DFT results

r2SCAN+rVV10 gives the etch step (*Ge)(*GeH)2GeH + HF(g) + H2O(g) → (*Ge)(*GeH)GeHF + *GeH2 + H2O(g) (HF breaking the Ge-Ge chain bond, with H2O as the proton's relay) on H-terminated Ge(110) (one H per surface Ge atom) (computational cell spanning 1.36 nm² in the surface plane) a length of the new Ge-F bond in the product of 1.78 Å and a length of the new Ge-H bond in the product of 1.53 Å.